Calculated properties

SmMnSbO (P4/nmm, no. 129) | r2SCAN and PBEsol+U | highest polar longitudinal optical phonon frequency 502 cm⁻¹
herderite (CaBe(PO4)F) | r2SCAN meta-GGA | highest polar longitudinal optical phonon frequency 1190 cm⁻¹
SrB2S4 (P21/c) | r2SCAN meta-GGA | highest polar longitudinal optical phonon frequency 791 cm⁻¹
ordered W0.75Mo0.25Te2 (P-6m2, no. 187) | r2SCAN and r2SCAN+rVV10 | highest polar longitudinal optical phonon frequency 293 cm⁻¹
NaBS2 (R-3c) | r2SCAN meta-GGA | highest polar longitudinal optical phonon frequency 946 cm⁻¹
monoclinic UMo5O16 | r2SCAN+U and HSE06 | highest polar longitudinal optical phonon frequency 1023 cm⁻¹
T′-Nd2CuO4 (I4/mmm) | r2SCAN and HSE06 | highest polar longitudinal optical phonon frequency 623 cm⁻¹
Ba2Cu2FeF12 (P-1, no. 2) | PBEsol+U | highest polar longitudinal optical phonon frequency 682 cm⁻¹
ilmenite-type LiTaO3 (R-3) | r2SCAN meta-GGA | highest polar longitudinal optical phonon frequency 803 cm⁻¹
AsP5 (Cm, no. 8) | r2SCAN and r2SCAN+rVV10 | highest polar longitudinal optical phonon frequency 479 cm⁻¹
P2S7 (P-1, no. 2) | r2SCAN and r2SCAN+rVV10 | highest polar longitudinal optical phonon frequency 707 cm⁻¹
K2Ba3Cu2Sb2S10 (C2/m, no. 12) | r2SCAN and r2SCAN+rVV10 | highest polar longitudinal optical phonon frequency 409 cm⁻¹
chromium oxide trifluoride (P41, no. 76) | r2SCAN+U and HSE06 | highest polar longitudinal optical phonon frequency 1096 cm⁻¹
BaGe6N8 (Imm2, no. 44) | r2SCAN meta-GGA | highest polar longitudinal optical phonon frequency 933 cm⁻¹
M-holmium tantalate | r2SCAN meta-GGA | highest polar longitudinal optical phonon frequency 834 cm⁻¹
CaCo3(P2O7)2 (P21/c, no. 14) | r2SCAN+U and HSE06 | highest polar longitudinal optical phonon frequency 1234 cm⁻¹
Ba3Ir2H12 (P-3m1, no. 164) | r2SCAN meta-GGA | highest polar longitudinal optical phonon frequency 2049 cm⁻¹
SrLa2O4 (Pnma, no. 62) | r2SCAN meta-GGA | highest polar longitudinal optical phonon frequency 568 cm⁻¹
CaVO2 (R-3m, no. 166) | r2SCAN+U and HSE06 | highest polar longitudinal optical phonon frequency 605 cm⁻¹
neodymium(III) oxide (Ia-3, no. 206) | r2SCAN meta-GGA | highest polar longitudinal optical phonon frequency 567 cm⁻¹
Ga2TiF8 (C2/m, no. 12) | r2SCAN+U | highest polar longitudinal optical phonon frequency 681 cm⁻¹
gold(II) sulfate (Pbca, no. 61) | r2SCAN and r2SCAN+rVV10 | highest polar longitudinal optical phonon frequency 1330 cm⁻¹
ordered Mg0.5Cd0.5O (R3m, no. 160) | r2SCAN meta-GGA | highest polar longitudinal optical phonon frequency 651 cm⁻¹
monoclinic bismuth scandate | r2SCAN meta-GGA | highest polar longitudinal optical phonon frequency 643 cm⁻¹